GeSi6C6Sn in R3m (+1% strain applied along the [11-20] axis) was studied in MACE-MPA-0 (machine-learned potential), where its energy relative to the unstrained cell equals 0.878 meV/atom and its uniaxial stress, positive in tension equals 2.253 GPa.

Ge2Bi2Te5 in Cm ((001) in-plane biaxial strain of -1.6%) was studied in PET-OMat-S (machine-learned potential), where its energy relative to the unstrained cell equals 4.080 meV/atom and its mean in-plane stress, positive in tension equals -1.202 GPa.

Ge3Si in Pmn21 (-0.75% uniaxial strain along [001]) was studied in GFN1-xTB (tight binding), where its energy relative to the unstrained cell equals 0.407 meV/atom and its uniaxial stress, positive in tension equals -0.742 GPa.

Sc2O3 in R-3c (-3% uniaxial strain along [1-100]) was studied in rigid-ion Morse (force field), where its energy relative to the unstrained cell equals 8.369 meV/atom and its uniaxial stress, positive in tension equals -7.583 GPa.